ordered K0.5Na0.5NbO3 (Pm, monoclinic) by HSE06 => calculated least direct gap 3.75 eV
cesium iron sulfide (CsFe2S3) (Cmcm, orthorhombic) by r2SCAN => formation energy -0.96 eV/atom
neodymium copper germanide (NdCu2Ge2) (I4/mmm, tetragonal) by PBEsol => resistivity at 300 K of a square wire 8 nm wide 28.8 μΩ cm
sodium lithium beryllium fluoride (NaLiBeF4) (P63, hexagonal) by DD-r2SCANH => calculated band gap 13.30 eV